First-principles data

* (10-11) Sr3ZnTa2O9 surface (#164), terminated by half a layer of ZnO2, with SrO beneath, from the bulk band edges: DFT (r2SCAN) CBM depth below vacuum 2.08 eV
* AgHg2GaS4 (I-42m), (110) surface, ending in S over 2 Hg, from the bulk band edges: DFT (r2SCAN) CBM depth below vacuum 5.47 eV
* (001) MgCdGe2P4 surface (#82), terminated by half a layer of CdGe, with 2 P beneath, from the bulk band edges: DFT (r2SCAN) CBM depth below vacuum 3.19 eV
* (01-1) AgBSe2 surface (#2), Se-terminated, with Ag beneath, from the bulk band edges: r²SCAN+rVV10 CBM depth below vacuum 4.03 eV
* (110) pyrite-type ZnS2 surface, S-terminated, with Zn (out of Zn2S2) and S beneath, from the bulk band edges: hybrid DFT (HSE06) CBM depth below vacuum 3.51 eV
* (01-12) BiCr3(BO3)4 surface (#155), O-terminated, with BiBO (out of BiCrB2O2) and O beneath, from the bulk band edges: r²SCAN+U CBM depth below vacuum 2.44 eV
* Cs2MnV2O6Br2 (Cmm2), (010) surface, ending in MnBr2 over O, from the bulk band edges: r²SCAN+U CBM depth below vacuum 5.06 eV
* (10-1) Sb3AsSe6 surface (#11), Se-terminated, with Sb beneath, from the bulk band edges: hybrid DFT (HSE06) CBM depth below vacuum 4.76 eV
* (101) Zr2Pt2GaBi surface (#122), Pt-terminated, with ZrBi beneath, from the bulk band edges: hybrid DFT (HSE06) CBM depth below vacuum 3.22 eV
* (100) CdSiN2 surface (#33), N-terminated, with CdSi beneath, from the bulk band edges: hybrid DFT (HSE06) CBM depth below vacuum 3.16 eV
* BaAgTeF (P4/nmm), (102) surface, ending in AgF over Te, from the bulk band edges: r²SCAN+rVV10 CBM depth below vacuum 2.07 eV
* (11-1) Zn2Si2AsP3 surface (#5), ZnSiAsP-terminated, with ZnP beneath, from the bulk band edges: hybrid DFT (HSE06) CBM depth below vacuum 3.82 eV
* (100) Sr2PdIrO6 surface (#12), Sr-terminated, with O beneath, from the bulk band edges: DFT (r2SCAN) (remark: The ionisation energy lies outside the usual range, so it may be wrong) CBM depth below vacuum 1.02 eV
* (010) Cs2Al2As2O7 surface (#44), terminated by half a layer of Cs2O, with AlO beneath, from the bulk band edges: DFT (r2SCAN) CBM depth below vacuum 0.44 eV
* Ca6Se5S (C2/m), (131) surface, ending in Ca6Se5S over Ca6Se5S, from the bulk band edges: hybrid DFT (HSE06) CBM depth below vacuum 2.20 eV
* (110) AlVSbO6 surface (#102), terminated by 3 O, with Al2V2Sb2O6 beneath, from the bulk band edges: r²SCAN+U CBM depth below vacuum 5.53 eV
* (21-30) hexagonal YGaO3 surface (#185), terminated by Ga0.5O (out of YGaO3), with half a layer of O, YGa0.5O (out of YGaO), half a layer of O and YGaO3 beneath, from the bulk band edges: DFT (r2SCAN) CBM depth below vacuum 2.55 eV
* C16H12CdN10S2 (P-1), (010) surface, ending in N over C and S, from the bulk band edges: r²SCAN+rVV10 CBM depth below vacuum 3.81 eV
* (021) InAl7N8 surface (#8), Al4N3-terminated, with N beneath, from the bulk band edges: DFT (r2SCAN) CBM depth below vacuum 2.43 eV
* β-RuP4 (P-1), (22-1) surface, ending in 2 P over Ru3P8, from the bulk band edges: DFT (r2SCAN) CBM depth below vacuum 4.05 eV
* (100) AgSbSe2F6 surface (#15), AgF2-terminated, with F beneath, from the bulk band edges: DFT (r2SCAN) CBM depth below vacuum 5.95 eV
* (010) FeMo3S4 surface (#2), FeS-terminated, with S beneath, from the bulk band edges: DFT (r2SCAN) CBM depth below vacuum 4.56 eV
* LaTa3O9 (C2/m), (001) surface, ending in La2O3 over 6 O, from the bulk band edges: hybrid DFT (HSE06) CBM depth below vacuum 1.53 eV
* BaZn2O3 (Immm), (001) surface, ending in Zn over O, from the bulk band edges: hybrid DFT (HSE06) CBM depth below vacuum 2.25 eV
* (010) Ca3Sn2O7 surface (#36), terminated by 4 O, with 3 O beneath, from the bulk band edges: hybrid DFT (HSE06) CBM depth below vacuum 2.74 eV
* (110) YCu2O4 surface (#88), O-terminated, with 2 Cu beneath, from the bulk band edges: hybrid DFT (HSE06) CBM depth below vacuum 4.97 eV
* Ca2MnO4 (I41/acd), (001) surface, ending in O over Ca, from the bulk band edges: r²SCAN+U CBM depth below vacuum 2.81 eV
* (100) Ba2Y3Si2O8F5 surface (#32), F-terminated, with O beneath, from the bulk band edges: DFT (r2SCAN) CBM depth below vacuum 1.12 eV
* (100) La4As2O3S6 surface (#45), AsS-terminated, with S, S and La beneath, from the bulk band edges: DFT (r2SCAN) CBM depth below vacuum 4.49 eV
* (011) β-Ba2TiO4 surface, O-terminated, with O and Ba beneath, from the bulk band edges: hybrid DFT (HSE06) CBM depth below vacuum 0.02 eV
* AgVOF4 (P21/c), (001) surface, ending in F over F, from the bulk band edges: hybrid DFT (HSE06) CBM depth below vacuum 5.97 eV
* RuPSe (P21/c), (010) surface, ending in PSe over Ru, from the bulk band edges: DFT (r2SCAN) CBM depth below vacuum 4.70 eV